Task: estimate the r2SCAN result for AgGeF₅ (C2/c).
Answer: Frohlich constant for electrons 4.04, stabilisation energy of the electron polaron 169 meV, conduction-band polaron mass 1.4 mₑ and average energy of the polar longitudinal-optic modes 39 meV